DFT results

WC gives LaBiCu<sub>2</sub>O<sub>4</sub> (space group P-3m1) a mean electron effective mass of 0.86 m_e.
GLLB-SC predicts that β-BeO has a mean electron effective mass of 0.59 m_e.
OFR2 predicts that Cs<sub>2</sub>TeAt<sub>6</sub> (space group I4/mmm) has a mean electron effective mass of 0.22 m_e.
PBEsol gives CaIn<sub>2</sub>Te<sub>4</sub> (space group I422) (-4.5% biaxial (001) strain at constant perpendicular cell length) a mean electron effective mass of 0.28 m_e.
HSE06 gives InSiO<sub>3</sub> (space group P-31m) (constrained to the InGeO<sub>3</sub> lattice) a mean electron effective mass of 0.29 m_e.
rev-vdW-DF2 predicts that C<sub>2</sub>HgN<sub>2</sub> (space group I-42d) (P = 2 GPa) (remark: doubtful) has a mean electron effective mass of 1.51 m_e.
TPSS predicts that Mg4Sn3GeP8 (space group P1) has a mean electron effective mass of 0.87 m_e.
PBEsol gives α-V2O5 (space group Pmmn) (+3% shear strain between [001] and [010]) a mean electron effective mass of 2.69 m_e.
r²SCAN+D3(BJ) gives C6H10INO2 (space group P-1) (at 8 GPa) (remark: doubtful) a mean electron effective mass of 3.72 m_e.
LDA gives Sn5Ge3O8 (space group P4mm) (+1.5% biaxial strain in the (001) plane) a mean electron effective mass of 0.25 m_e.
HSE06 predicts that PtF<sub>4</sub> (space group I4<sub>1</sub>md) (remark: doubtful: the cell's symmetry or starting geometry may have kept it from a lower structure) has a mean electron effective mass of 6.85 m_e.
PBEsol gives AgNaAl<sub>2</sub>Te<sub>4</sub> (space group I-4) a mean electron effective mass of 0.15 m_e.
LAK gives TiSnPtS<sub>6</sub> (space group P3m1) a mean electron effective mass of 1.03 m_e.
optB88-vdW predicts that CaZnO<sub>2</sub> (space group Pmmn) has a mean electron effective mass of 0.31 m_e.
vdW-DF2 gives monoclinic CBr<sub>4</sub> (space group C2/c) (P = 4 GPa) a mean electron effective mass of 1.78 m_e.
HSE06+D3(BJ) predicts that MgSc<sub>2</sub>S<sub>4</sub> (space group R-3m) (shear strain of +1.8% between the [11-20] and [1-100] directions) has a mean electron effective mass of 1.53 m_e.
TASK gives InBiSe2 (space group R3m) (+1.5% uniaxial strain along [1-100]) a mean electron effective mass of 0.28 m_e.
TASK gives RbSeO2F (space group P21/m) (remark: doubtful) a mean electron effective mass of 1.39 m_e.
HSE06 gives alpha-PbO (space group P4/nmm) a mean electron effective mass of 0.32 m_e.
PBEsol+D3 predicts that Sr<sub>2</sub>GeO<sub>2</sub>S<sub>2</sub> (space group C2/m) (remark: doubtful) has a mean electron effective mass of 1.07 m_e.
r²SCAN predicts that Ga<sub>2</sub>Al<sub>4</sub>P<sub>5</sub>As (space group Cm) ((001) in-plane biaxial strain of +3%) has a mean electron effective mass of 0.39 m_e.
LDA predicts that RbIBr6 (space group R-3m) (remark: doubtful) has a mean electron effective mass of 0.18 m_e.
r²SCAN gives monoclinic Ba<sub>2</sub>BiTaO<sub>6</sub> (uniaxial [010] strain of -4.5%, laterally clamped) a mean electron effective mass of 0.49 m_e.
AK13 gives Al2LiAgO4 (space group P-6m2) a mean electron effective mass of 2.35 m_e.
r²SCAN+D3(BJ) predicts that Rb6H4ClF (space group C2/m) has a mean electron effective mass of 0.53 m_e.
TASK gives GaBN<sub>2</sub> (space group R3m) a mean electron effective mass of 0.41 m_e.
mBEEF gives NaClF (space group I4/mmm) a mean electron effective mass of 1.19 m_e.
PBEsol+D3(BJ) predicts that CdBi2S4 (space group R-3m) (-0.75% uniaxial strain along [1-100]) has a mean electron effective mass of 0.17 m_e.
r²SCAN+rVV10 predicts that Pb2CaB6O12 (space group R-3) (remark: doubtful) has a mean electron effective mass of 2.68 m_e.
mBEEF predicts that Kr (space group Fm-3m) (P = 6 GPa) has a mean electron effective mass of 0.39 m_e. In the lab, Kr (solid, Fm-3m) at ambient pressure shows an electron mass of 0.5 m_e (from Wannier series of methyl iodide impurity, impurity absorption spectra).
PBEsol predicts that 36H-SiC (space group P3m1) ((0001) in-plane biaxial strain of -2.25%) has a mean electron effective mass of 0.53 m_e. Experimentally, unstrained SiC (α, P63mc) has an electron mass of 0.6 m_e (averaged effective mass).
r²SCAN gives AgSbF4 (space group P4/mmm) a mean electron effective mass of 0.50 m_e.